First-principles data

Task: estimate the DFT-PBEsol result for monoclinic Ca2Cs4STe3 in Cm (strained +3% in shear between [001] and [010]).
Answer: calculated lowest direct band-gap energy E_dir 2.525 eV

Task: estimate the DFT-PBEsol result for hexagonal CdCsSb in P6_3/mmc (remark: doubtful: the gap is so narrow that the bands may be crossed or inverted).
Answer: calculated lowest direct band-gap energy E_dir 0.077 eV

Task: estimate the HISS+SOC result for tetragonal Au2BaO4 in I4_1/a.
Answer: calculated band gap 4.0 eV

Task: estimate the TASK result for orthorhombic BeS3Zn2 in Imm2.
Answer: calculated band gap 4.4 eV

Task: estimate the DFT-HSE06 result for monoclinic CaClO2Sb in P2_1/m (under biaxial strain of -2% in the (001) plane).
Answer: calculated band gap 4.4 eV

Q: What does DFT-PBEsol give for trigonal AsAuPb in P3m1?
A: The mean atomic volume is 24 A^3/atom.

Task: estimate the r2SCAN+SOC result for trigonal Cl6Cs2LiSc in P-3m1 (constrained to the Cs2LiAlCl6 lattice).
Answer: calculated lowest direct band-gap energy E_dir 4.379 eV

Task: estimate the DFT-PBEsol result for rhombohedral Cd3S2Te2Zn in R3m.
Answer: second-order elastic constant C44 14.18 GPa, Voigt-Reuss-Hill Poisson ratio ν_VRH 0.349, polycrystalline P-wave velocity 3.712 km/s, transverse sound velocity vt of the polycrystalline aggregate 1.787 km/s and elastic Debye temperature θD 197.8 K

Q: What does MS1 give for rhombohedral BaS3Sn in R-3c?
A: The heat of formation is -1.1 eV/atom.

Task: estimate the WC result for rhombohedral Ca2O7SY4 in R3m.
Answer: electron effective mass m* 0.73 m₀

Q: What does DFT-r2SCAN give for cubic FeGePtRh in F-43m?
A: The magnetic moment per atom is 0.8 μB/atom.

Q: What does PBEsol+D3(BJ) give for rhombohedral Ag6N2O6SSe in R3 (remark: doubtful)?
A: The hole effective mass (harmonic mean over directions) is 1.989 m₀.

Q: What does rVV10 give for monoclinic Br6F3LaLuY in Cm?
A: The electron effective mass m* is 0.88 m₀.

Task: estimate the DFT-PBEsol result for geikielite (magnesium titanium trioxide).
Answer: calculated band gap 3.6 eV
When MgTiO3 (R-3) is measured, the band gap is 3.7 eV (298 K).

Task: estimate the r2SCAN+D3(BJ) result for orthorhombic elemental selenium (Se) in Cmme (remark: without LO-TO splitting).
Answer: maximum zone-center phonon frequency (no LO-TO splitting) 395 1/cm
Measurements on Se (trigonal, P3121) find a highest zone-centre phonon of 29.5 meV (A1 mode, Raman).

Q: What does SCAN+rVV10 give for tetragonal Pb3S2Se in I4/mmm (under 2 GPa)?
A: The mean atomic volume is 26 A^3/atom.